DFT results

[DFT-LDA] platinum (Pt) in No. 63: electronic DOS in a window of about ±0.2 eV centered on the Fermi energy = 1.819 states/eV per atom, avg. Fermi velocity vF = 3.874 10⁵ m/s, total energy with respect to the face-centered cubic phase = 63.39 meV/atom
[DSH] CuKMgSe2 in No. 13, external pressure of 4 GPa: theoretical band gap = 3.96 eV
[DFT (PBEsol)] gallium tantalate (GaTaO4) in No. 216: electron effective mass m* = 0.79 m0
[MACE-MPA-0+D3(BJ) (machine-learned potential)] AlF6Rh in No. 148, uniaxial ε_[1-100] = +3%, ε⊥ = 0: E(ε) − E(0) = 2.497 meV/atom, tension-positive uniaxial stress = 2.265 GPa